{"compound": "Mg3Ag2Al4", "space_group": "C2/m", "method": "r²SCAN", "ε_2 at 0.5 eV excluding the intraband (Drude) term": 118, "ε_2 at 0.75 eV excluding the intraband (Drude) term": 107, "ε_2 at 1 eV excluding the intraband (Drude) term": 76, "ε_2 at 1.25 eV excluding the intraband (Drude) term": 58, "ε_2 at 1.5 eV excluding the intraband (Drude) term": 39, "ε_2 at 2 eV excluding the intraband (Drude) term": 22}
{"compound": "CaAu2GaAl", "space_group": "I-4m2", "method": "r²SCAN", "ε_2 at 0.5 eV excluding the intraband (Drude) term": 63, "ε_2 at 0.75 eV excluding the intraband (Drude) term": 26, "ε_2 at 1 eV excluding the intraband (Drude) term": 22, "ε_2 at 1.25 eV excluding the intraband (Drude) term": 26, "ε_2 at 1.5 eV excluding the intraband (Drude) term": 21, "ε_2 at 2 eV excluding the intraband (Drude) term": 13}
{"compound": "FeRhPdCu", "space_group": "F-43m", "method": "r²SCAN", "ε_2 at 0.5 eV excluding the intraband (Drude) term": 32, "ε_2 at 0.75 eV excluding the intraband (Drude) term": 33, "ε_2 at 1 eV excluding the intraband (Drude) term": 38, "ε_2 at 1.25 eV excluding the intraband (Drude) term": 39, "ε_2 at 1.5 eV excluding the intraband (Drude) term": 34, "ε_2 at 2 eV excluding the intraband (Drude) term": 39}
{"compound": "Zr3SnS", "space_group": "Pnma", "method": "r²SCAN", "ε_2 at 3 eV excluding the intraband (Drude) term": 14, "ε_2 at 5 eV excluding the intraband (Drude) term": 8.5}
{"compound": "Ta2NbIn", "space_group": "P4/mmm", "method": "r²SCAN", "ε_2 at 0.5 eV excluding the intraband (Drude) term": 47, "ε_2 at 0.75 eV excluding the intraband (Drude) term": 38, "ε_2 at 1 eV excluding the intraband (Drude) term": 37, "ε_2 at 1.25 eV excluding the intraband (Drude) term": 38, "ε_2 at 1.5 eV excluding the intraband (Drude) term": 35, "ε_2 at 2 eV excluding the intraband (Drude) term": 26}
{"compound": "Bi3Se4", "space_group": "Cmmm", "method": "r2SCAN+rVV10", "ε_2 at 0.5 eV excluding the intraband (Drude) term": 21, "ε_2 at 0.75 eV excluding the intraband (Drude) term": 7.3, "ε_2 at 1 eV excluding the intraband (Drude) term": 3.0, "ε_2 at 1.25 eV excluding the intraband (Drude) term": 1.7, "ε_2 at 1.5 eV excluding the intraband (Drude) term": 2.0, "ε_2 at 2 eV excluding the intraband (Drude) term": 25}
{"compound": "Fe2AlB2 MAB phase", "method": "r²SCAN", "ε_2 at 3 eV excluding the intraband (Drude) term": 14, "ε_2 at 5 eV excluding the intraband (Drude) term": 11}
{"compound": "Co2HfGa", "space_group": "P4/mmm", "method": "r²SCAN", "ε_2 at 0.5 eV excluding the intraband (Drude) term": 19, "ε_2 at 0.75 eV excluding the intraband (Drude) term": 23, "ε_2 at 1 eV excluding the intraband (Drude) term": 20, "ε_2 at 1.25 eV excluding the intraband (Drude) term": 17, "ε_2 at 1.5 eV excluding the intraband (Drude) term": 14, "ε_2 at 2 eV excluding the intraband (Drude) term": 16}
{"compound": "C14 SmOs2", "method": "r²SCAN", "ε_2 at 3 eV excluding the intraband (Drude) term": 20, "ε_2 at 5 eV excluding the intraband (Drude) term": 10}
{"compound": "NiPd", "space_group": "R-3m", "method": "r²SCAN", "ε_2 at 3 eV excluding the intraband (Drude) term": 9.9, "ε_2 at 5 eV excluding the intraband (Drude) term": 4.8}
{"compound": "BaRh3Si2", "space_group": "P6/mmm", "method": "r²SCAN", "ε_2 at 3 eV excluding the intraband (Drude) term": 8.4, "ε_2 at 5 eV excluding the intraband (Drude) term": 5.9}
{"compound": "YScAl", "space_group": "Cmcm", "method": "r²SCAN", "ε_2 at 0.5 eV excluding the intraband (Drude) term": 26, "ε_2 at 0.75 eV excluding the intraband (Drude) term": 32, "ε_2 at 1 eV excluding the intraband (Drude) term": 17, "ε_2 at 1.25 eV excluding the intraband (Drude) term": 22, "ε_2 at 1.5 eV excluding the intraband (Drude) term": 26, "ε_2 at 2 eV excluding the intraband (Drude) term": 21}
{"compound": "Ca3Al4Si2", "space_group": "C2/m", "method": "r²SCAN", "ε_2 at 3 eV excluding the intraband (Drude) term": 16, "ε_2 at 5 eV excluding the intraband (Drude) term": 6.1}
{"compound": "Mn2TaAl", "space_group": "Fm-3m", "method": "r²SCAN", "ε_2 at 0.5 eV excluding the intraband (Drude) term": 23, "ε_2 at 0.75 eV excluding the intraband (Drude) term": 48, "ε_2 at 1 eV excluding the intraband (Drude) term": 48, "ε_2 at 1.25 eV excluding the intraband (Drude) term": 28, "ε_2 at 1.5 eV excluding the intraband (Drude) term": 20, "ε_2 at 2 eV excluding the intraband (Drude) term": 16}
{"compound": "ScHfAl2", "space_group": "P4/mmm", "method": "r²SCAN", "ε_2 at 3 eV excluding the intraband (Drude) term": 12, "ε_2 at 5 eV excluding the intraband (Drude) term": 8.4}
{"compound": "SnIrSe3", "space_group": "P21/m", "method": "r2SCAN+rVV10", "ε_2 at 0.5 eV excluding the intraband (Drude) term": 7.2, "ε_2 at 0.75 eV excluding the intraband (Drude) term": 7.4, "ε_2 at 1 eV excluding the intraband (Drude) term": 12, "ε_2 at 1.25 eV excluding the intraband (Drude) term": 13, "ε_2 at 1.5 eV excluding the intraband (Drude) term": 13, "ε_2 at 2 eV excluding the intraband (Drude) term": 14}
{"compound": "ScPd8Sn2", "space_group": "Immm", "method": "r²SCAN", "ε_2 at 0.5 eV excluding the intraband (Drude) term": 48, "ε_2 at 0.75 eV excluding the intraband (Drude) term": 30, "ε_2 at 1 eV excluding the intraband (Drude) term": 25, "ε_2 at 1.25 eV excluding the intraband (Drude) term": 30, "ε_2 at 1.5 eV excluding the intraband (Drude) term": 29, "ε_2 at 2 eV excluding the intraband (Drude) term": 19}
{"compound": "Th2TlH4", "space_group": "I4/mcm", "method": "r²SCAN", "ε_2 at 0.5 eV excluding the intraband (Drude) term": 21, "ε_2 at 0.75 eV excluding the intraband (Drude) term": 20, "ε_2 at 1 eV excluding the intraband (Drude) term": 20, "ε_2 at 1.25 eV excluding the intraband (Drude) term": 22, "ε_2 at 1.5 eV excluding the intraband (Drude) term": 25, "ε_2 at 2 eV excluding the intraband (Drude) term": 21}
{"compound": "NiTeS2", "space_group": "R-3m", "method": "r²SCAN", "ε_2 at 0.5 eV excluding the intraband (Drude) term": 70, "ε_2 at 0.75 eV excluding the intraband (Drude) term": 48, "ε_2 at 1 eV excluding the intraband (Drude) term": 39, "ε_2 at 1.25 eV excluding the intraband (Drude) term": 30, "ε_2 at 1.5 eV excluding the intraband (Drude) term": 19, "ε_2 at 2 eV excluding the intraband (Drude) term": 13}
{"compound": "Ni7Ge4", "space_group": "Imm2", "method": "r²SCAN", "ε_2 at 3 eV excluding the intraband (Drude) term": 9.2, "ε_2 at 5 eV excluding the intraband (Drude) term": 13}
{"compound": "ZrIrIn5", "space_group": "P4/mmm", "method": "r²SCAN", "ε_2 at 0.5 eV excluding the intraband (Drude) term": 28, "ε_2 at 0.75 eV excluding the intraband (Drude) term": 23, "ε_2 at 1 eV excluding the intraband (Drude) term": 28, "ε_2 at 1.25 eV excluding the intraband (Drude) term": 24, "ε_2 at 1.5 eV excluding the intraband (Drude) term": 19, "ε_2 at 2 eV excluding the intraband (Drude) term": 21}
{"compound": "TaRuRhZn", "space_group": "F-43m", "method": "r²SCAN", "ε_2 at 3 eV excluding the intraband (Drude) term": 22, "ε_2 at 5 eV excluding the intraband (Drude) term": 13}
{"compound": "Ca2PdSi", "space_group": "R3m", "method": "r2SCAN+rVV10", "ε_2 at 3 eV excluding the intraband (Drude) term": 3.7, "ε_2 at 5 eV excluding the intraband (Drude) term": 5.1}
{"compound": "InGaO2", "space_group": "R-3m", "method": "r²SCAN", "ε_2 at 3 eV excluding the intraband (Drude) term": 6.4, "ε_2 at 5 eV excluding the intraband (Drude) term": 3.1}
{"compound": "TaCo2Rh", "space_group": "P4/mmm", "method": "r²SCAN", "ε_2 at 0.5 eV excluding the intraband (Drude) term": 25, "ε_2 at 0.75 eV excluding the intraband (Drude) term": 18, "ε_2 at 1 eV excluding the intraband (Drude) term": 14, "ε_2 at 1.25 eV excluding the intraband (Drude) term": 20, "ε_2 at 1.5 eV excluding the intraband (Drude) term": 29, "ε_2 at 2 eV excluding the intraband (Drude) term": 45}
{"compound": "YZrAu4Zn2", "space_group": "P4/mmm", "method": "r²SCAN", "ε_2 at 3 eV excluding the intraband (Drude) term": 10, "ε_2 at 5 eV excluding the intraband (Drude) term": 8.1}
{"compound": "CaYbPBr", "space_group": "R3m", "method": "r2SCAN+rVV10", "ε_2 at 3 eV excluding the intraband (Drude) term": 4.9, "ε_2 at 5 eV excluding the intraband (Drude) term": 4.9}
{"compound": "Sc6GeSe5", "space_group": "C2/m", "method": "r²SCAN", "ε_2 at 0.5 eV excluding the intraband (Drude) term": 38, "ε_2 at 0.75 eV excluding the intraband (Drude) term": 9.0, "ε_2 at 1 eV excluding the intraband (Drude) term": 3.9, "ε_2 at 1.25 eV excluding the intraband (Drude) term": 2.6, "ε_2 at 1.5 eV excluding the intraband (Drude) term": 2.4, "ε_2 at 2 eV excluding the intraband (Drude) term": 3.7}
{"compound": "Y5GeSe4", "space_group": "I4/m", "method": "r²SCAN", "ε_2 at 3 eV excluding the intraband (Drude) term": 5.8, "ε_2 at 5 eV excluding the intraband (Drude) term": 6.7}
{"compound": "B2 LuIr", "space_group": "Pm-3m", "method": "r²SCAN", "ε_2 at 0.5 eV excluding the intraband (Drude) term": 123, "ε_2 at 0.75 eV excluding the intraband (Drude) term": 85, "ε_2 at 1 eV excluding the intraband (Drude) term": 47, "ε_2 at 1.25 eV excluding the intraband (Drude) term": 31, "ε_2 at 1.5 eV excluding the intraband (Drude) term": 21, "ε_2 at 2 eV excluding the intraband (Drude) term": 9.6}
{"compound": "HfZrNi4Ga2", "space_group": "P-6m2", "method": "r²SCAN", "ε_2 at 3 eV excluding the intraband (Drude) term": 16, "ε_2 at 5 eV excluding the intraband (Drude) term": 9.9}
{"compound": "hcp holmium", "space_group": "P63/mmc", "method": "r²SCAN", "ε_2 at 0.5 eV excluding the intraband (Drude) term": 26, "ε_2 at 0.75 eV excluding the intraband (Drude) term": 24, "ε_2 at 1 eV excluding the intraband (Drude) term": 25, "ε_2 at 1.25 eV excluding the intraband (Drude) term": 24, "ε_2 at 1.5 eV excluding the intraband (Drude) term": 22, "ε_2 at 2 eV excluding the intraband (Drude) term": 19}